Simulation summary

At the HSE06 on r2SCAN geometries level, an O atom (bonded to 1 In, 2 Ga and 1 Zn; 2.52 Å from the defect) at interstitial H (charge -1; as H on metal; nearest metals Ga at 1.8 Å, In at 2.0 Å, Zn at 2.3 Å, Ga at 2.9 Å and In at 3.2 Å) in am-InGaZnO4 (remark: such values missed their lab check; a learned potential made the glass; usually not the lowest form at this charge; includes a lasting rearrangement of the glass; the sign means little, as η is near 1) shows a NQCC C_Q for ¹⁷O of -1.33 MHz.

At the r2SCAN with semicore states level, an O atom (bonded to 4 In at 2.14 to 2.24 Å) in am-In2O3 (pristine structure from quench run 3) (remark: such values missed their lab check; a learned potential made the glass) shows a NQCC C_Q for ¹⁷O of -1.67 MHz.

At the HSE06 on r2SCAN geometries level, an O atom (bonded to 2 In and 2 Zn; 3.23 Å from the defect) at an O vacancy (charge +2; the missing O was bonded to 2 In and 2 Zn; nearest metals In at 2.5 Å, Zn at 2.6 Å, Zn at 2.6 Å, Zn at 2.6 Å and In at 2.7 Å) in In-Ga-Zn oxide (amorphous, 5:1:6 metal atomic ratio) (remark: such values missed their lab check; a learned potential made the glass) shows a NQCC C_Q for ¹⁷O of 3.60 MHz.

At the HSE06 on r2SCAN geometries level, an O atom (bonded to 3 In and 1 Ga; 3.87 Å from the defect) at interstitial H (charge -1; as a hydroxyl; nearest metals In at 2.5 Å, In at 2.7 Å, In at 2.7 Å, In at 2.7 Å and In at 2.8 Å) in amorphous indium-gallium oxide (3:1 In:Ga) (remark: such values missed their lab check; a learned potential made the glass; it may ionize in a larger cell; metals trap two of the electrons, and in HSE06 such forms are almost never as stable as charge +1) shows a NQCC C_Q for ¹⁷O of -1.71 MHz.

At the LAK on r2SCAN geometries level, an O atom (neighbours Ga at 1.88 Å (which has 4 O), Zn at 2.03 Å (4 O), Zn at 2.05 Å (4 O); 3.58 Å from the defect) at an O vacancy (charge +2; the missing O was bonded to 1 In and 2 Ga; nearest metals In at 1.8 Å, Ga at 2.1 Å, Ga at 2.9 Å, Zn at 3.2 Å and Ga at 3.3 Å) in amorphous In-Ga-Zn oxide (In:Ga:Zn = 1:2:1) (remark: such values missed their lab check; a learned potential made the glass) shows a NQCC C_Q for ¹⁷O of -2.40 MHz and a quadrupolar asymmetry of 0.73.

At the r2SCAN with semicore states level, an O atom (bonded to 2 In and 2 Zn at 1.93 to 2.31 Å) in In-Ga-Zn oxide (amorphous, 2:2:1 metal atomic ratio) (pristine structure from quench run 1) (remark: such values missed their lab check; a learned potential made the glass) shows a NQCC C_Q for ¹⁷O of 3.01 MHz.

According to r2SCAN meta-GGA, an O atom (bonded to 1 In, 1 Ga and 2 Zn; 2.50 Å from the defect) at an O vacancy holding two H (charge 0; as two H on metals; the missing O was bonded to 1 In, 1 Ga and 2 Zn; nearest metals Zn at 1.9 Å, Ga at 1.9 Å, Zn at 2.2 Å, In at 2.8 Å and Ga at 3.4 Å) in In-Ga-Zn oxide (amorphous, 3:1:2 metal atomic ratio) (remark: such values missed their lab check; a learned potential made the glass) has a NQCC C_Q for ¹⁷O of -2.13 MHz and a quadrupolar asymmetry of 0.77.

According to HSE06 on r2SCAN geometries, an O atom (bonded to 4 In; 2.54 Å from the defect) at an O vacancy (charge +2; the missing O was bonded to 3 In and 1 Zn; nearest metals Zn at 2.1 Å, In at 2.2 Å, In at 2.3 Å, In at 2.3 Å and Ga at 3.4 Å) in In-Ga-Zn oxide (amorphous, 10:1:1 metal atomic ratio) (remark: such values missed their lab check; a learned potential made the glass) has a NQCC C_Q for ¹⁷O of 3.60 MHz.